Simulation summary

| Crystal | Symmetry | Case | Method | Remark | Result |
|---|---|---|---|---|---|
| scandium arsenide (Sc2As) | P4/nmm | (101) slab, 13.9 Å thick film | OFR2 | - | calculated band gap 0.0 eV |
| rubidium yttrium scandium sulfide (Rb2YScS4) | P-3m1 | - | PBEsol | - | elastic Debye temperature 324.0 K |
| As1 Ga1 In2 Sb2(100) | I-4m2 | 4.4 Å thick film | r2SCAN | - | surface energy 0.4 J/m2 |
| Mn6Si3Ge | R3m | - | PET-OMat-S (machine-learned potential) | - | shear modulus (Hill average) 80.82 GPa; Young's modulus (Hill average) 204.9 GPa; highest zone-centre vibration of the computed cell 390.1 cm⁻¹; energy of mixing from Mn3Ge2 and Mn3Si2 in the R-3m structure -0.654 meV/atom; Poisson's ratio (Hill average) 0.268; longitudinal speed of sound in a polycrystal 6.421 km/s |
| copper chromium sulfide (Cu2CrS4) | - | Fe(Cu) in a sheet, substitution level 1/8 | r²SCAN+rVV10 | doubtful | electron affinity 5.3 eV |
| Ti4PdS8 | F-43m | - | HSE06 | - | calculated gap between filled and empty levels 0.000 eV |
| rubidium strontium tin telluride (Rb2SrSnTe4) | I-42m | - | SCAN+rVV10 | doubtful | hole mass (harmonic mean over directions) 1.263 m_e |
| ruthenium indium iodide (RuInI6) | C2 | - | MACE-MPA-0+D3(BJ) (machine-learned potential) | - | volume 34 Å³/atom |